Simulation summary

| compound | space group | case | functional | remark | result |
|---|---|---|---|---|---|
| orthorhombic Ga3AlP4 | Amm2, No. 38 | under 1.5 GPa | DFT (PBEsol) | - | orientationally averaged effective hole mass (harmonic average) 0.241 m_0 |
| indium(II) selenide (InSe) | - | freestanding sheet | DFT (PBE) | - | orientationally averaged effective hole mass (harmonic average) 3.425 m_0 |
| Sc5AlN6 | R3 | - | DFT (PBE) | - | orientationally averaged effective hole mass (harmonic average) 0.406 m_0 |
| In3GaAl2N6 | Cm | -1.2% biaxial strain in the (001) plane | r2SCAN meta-GGA | - | orientationally averaged effective hole mass (harmonic average) 0.466 m_0 |
| tetragonal barium diselenide (BaSe2) | I4/mmm, No. 139 | - | DFT (PBE) | - | orientationally averaged effective hole mass (harmonic average) 0.803 m_0 |
| tetragonal Cu2PbGeS4 | I-4, No. 82 | under biaxial strain of +1.2% in the (001) plane | r2SCAN meta-GGA | - | orientationally averaged effective hole mass (harmonic average) 0.833 m_0; strain energy E_s 1.019 meV atom⁻¹; avg. in-plane stress (+ = tension) 0.617 GPa |
| orthorhombic Sc2ZrO5 | Cmc21, No. 36 | - | DFT (PBE) | doubtful | orientationally averaged effective hole mass (harmonic average) 1.335 m_0 |
| rhombohedral ZnPtF6 | R-3, No. 148 | - | vdW-DF-cx | - | orientationally averaged effective hole mass (harmonic average) 3.317 m_0 |
| monoclinic HgZnS2 | Cm, No. 8 | [010] axis strained by +3%, remaining dimensions unchanged | DFT-LDA | - | orientationally averaged effective hole mass (harmonic average) 0.294 m_0; strain energy E_s 5.958 meV atom⁻¹; σ_uniaxial (tensile > 0) 2.893 GPa |
| tetragonal lithium indate (LiInO2) | I41/amd, No. 141 | - | DFT-LDA | - | orientationally averaged effective hole mass (harmonic average) 0.904 m_0 |
| monoclinic TaNbSb2O10 | Pm, No. 6 | under biaxial strain of +1.2% in the (001) plane | DFT (PBEsol) | doubtful | orientationally averaged effective hole mass (harmonic average) 2.254 m_0 |
| cubic Cs2YAgCl6 | Fm-3m, No. 225 | under biaxial strain of +2% in the (001) plane | DFT (PBEsol) | - | orientationally averaged effective hole mass (harmonic average) 0.819 m_0; strain energy E_s 2.551 meV atom⁻¹; avg. in-plane stress (+ = tension) 0.698 GPa |
| InAlO3 | R32 | - | r2SCAN meta-GGA | doubtful | orientationally averaged effective hole mass (harmonic average) 1.749 m_0 |
| SrMgBr4 | R-3m | - | DFT-LDA | - | orientationally averaged effective hole mass (harmonic average) 1.172 m_0 |
| LuAlO3 | P63/mmc | - | PBE+D3(BJ) | - | orientationally averaged effective hole mass (harmonic average) 1.203 m_0 |
| orthorhombic MgZn2Te3 | Imm2, No. 44 | - | DFT (PBEsol) | - | orientationally averaged effective hole mass (harmonic average) 0.247 m_0 |
| monoclinic GeHf5N8 | Pm, No. 6 | - | PW91 | doubtful | orientationally averaged effective hole mass (harmonic average) 1.631 m_0 |
| monoclinic zirconium(IV) silicate (ZrSiO4) | P21/c, No. 14 | - | r2SCAN meta-GGA | doubtful | orientationally averaged effective hole mass (harmonic average) 2.249 m_0 |
| cubic NaCaIn3P4 | P-43m, No. 215 | - | DFT (PBE) | - | orientationally averaged effective hole mass (harmonic average) 0.210 m_0; Voigt–Reuss–Hill shear modulus 18.74 GPa; modulus of elasticity (Hill average) 49.69 GPa; elastic stiffness c11 73.50 GPa; elastic stiffness c12 34.73 GPa |
| monoclinic SiGe | Cm, No. 8 | - | r2SCAN+rVV10 | - | orientationally averaged effective hole mass (harmonic average) 0.155 m_0 |
| monoclinic Ge4S3Se5 | C2, No. 5 | under biaxial strain of -1% in the (001) plane | optB88-vdW | - | orientationally averaged effective hole mass (harmonic average) 1.478 m_0; strain energy E_s 1.102 meV atom⁻¹; avg. in-plane stress (+ = tension) -0.685 GPa |
| InGa3Al2P6 | Pm | +1.5% uniaxial strain along [010], other dimensions held | DFT (PBE) | doubtful | orientationally averaged effective hole mass (harmonic average) 0.246 m_0 |
| Al4Se3S | P3m1 | - | r2SCAN+D4 | - | orientationally averaged effective hole mass (harmonic average) 0.577 m_0 |
| monoclinic SnSi7Ge8 | Cm, No. 8 | under biaxial strain of +1.2% in the (100) plane | DFT (PBE) | doubtful: the gap is so narrow that the bands may be inverted | orientationally averaged effective hole mass (harmonic average) 0.095 m_0 |
| monoclinic HfWO5 | Pm, No. 6 | sheared by +3.6% between the [010] and [001] axes | DFT (PBEsol) | - | orientationally averaged effective hole mass (harmonic average) 2.153 m_0; strain energy E_s 2.395 meV atom⁻¹; σ_shear 1.680 GPa |
| monoclinic Cd4AlVO8 | P2/m, No. 10 | - | DFT (PBE) | - | orientationally averaged effective hole mass (harmonic average) 0.716 m_0 |
| tetragonal GeSi2 | I-4m2, No. 119 | uniaxial strain ∥ [001]: -1% | GFN1-xTB (tight binding) | - | orientationally averaged effective hole mass (harmonic average) 0.257 m_0; strain energy E_s 0.562 meV atom⁻¹; σ_uniaxial (tensile > 0) -0.777 GPa |
| Na3VO4 | I-42m | - | RPBE+U | doubtful | orientationally averaged effective hole mass (harmonic average) 7.000 m_0 |
| monoclinic Ge2SSe | P21/m, No. 11 | - | LDA (VWN) | - | orientationally averaged effective hole mass (harmonic average) 0.464 m_0 |
| InGaS2 | Pm | - | r2SCAN+D3(BJ) | - | orientationally averaged effective hole mass (harmonic average) 0.369 m_0 |
| trigonal CdZn4S5 | P3m1, No. 156 | under biaxial strain of -1% in the (0001) plane | r2SCAN meta-GGA | - | orientationally averaged effective hole mass (harmonic average) 0.668 m_0; strain energy E_s 2.052 meV atom⁻¹; avg. in-plane stress (+ = tension) -1.457 GPa |
| t-hafnium(IV) oxide | - | -3.6% biaxial strain parallel to (100), zero out-of-plane strain | GLLB-SC | doubtful | orientationally averaged effective hole mass (harmonic average) 1.301 m_0 |